| Compound | Space group | Method | Remark | Formation enthalpy [eV atom⁻¹] |
|---|---|---|---|---|
| Ru2CuAl3 | P4/nmm | r2SCAN+SOC | - | -0.62 |
| Ba2Au5SbAs2 | P-4m2, tetragonal | hybrid DFT (HSE06) | doubtful: it includes the strain energy of another functional's geometry | -0.47 |